Simulation summary

monoclinic hafnium dioxide, Si on the Hf site (Si_Hf), charge +1, spin 1/2, about C1 symmetry, nucleus: Hf with 7 O at 2.03 to 2.27 Å, 2.15 Å from the atom with the most spin
functional: HSE06
remark: the isotropic part lacks core polarization
isotropic component of the ¹⁷⁷Hf hyperfine tensor: -8.14 MHz
b(¹⁷⁷Hf) in A∥ = a + 2b: 0.69 MHz